Simulation summary

PET-OMAD-S (machine-learned potential) gives Mg3Se2S in Imm2 a lowest optical-branch frequency at the BZ center (negative for an imaginary mode) of 61.43 cm⁻¹.